DFT results

compound, system, theory, remark, result
orthorhombic Hf0.5Zr0.5O2(100) on amorphous SiO2, "O atom (bonded to 1 Si at 1.69 Å, 1 Zr at 2.17 Å and 1 Hf at 2.24 Å; 3.7 Å from the defect's centre; 1.2 Å into the orthorhombic Hf0.5Zr0.5O2 from the interface) at an O vacancy (charge +2; 2.1 Å into the amorphous SiO2 from the interface) in a stack", PBEsol ΔSCF on HSE06 geometries, atoms' shifts narrowly missed their lab check; one small model of the interface; the alloy is an ordered stand-in; includes a wider rearrangement of the stack, O 1s core-level shift relative to the same atom in the defect-free structure 0.82 eV; initial-state term of ΔE_B(O 1s) relative to the same atom in the defect-free model 0.39 eV; core-hole screening contribution to the O 1s shift with respect to the same atom in the absence of the defect 0.43 eV
HfO₂ on SiO₂/Si(110), O atom (bonded to 1 Si at 1.60 Å and 1 Hf at 1.95 Å with an angle of 172°; 1.6 Å into the amorphous HfO2 from the SiO2/HfO2 interface nearest the channel's lower face) in a stack, PBEsol ΔSCF on HSE06 geometries, atoms' shifts narrowly missed their lab check; one small model of the interface; includes this model's interface dipole, "O 1s core-electron binding-energy shift ΔE_b against the interior average of the amorphous SiO₂ on the top face of the channel -1.20 eV; oxygen 1s chemical shift excluding final-state screening, referred to the average photoemission line inside the amorphous SiO₂ on the upper surface of the channel -0.62 eV; O 1s CLS, final-state part (ref. mean line inside a-SiO₂ on top channel face) -0.58 eV"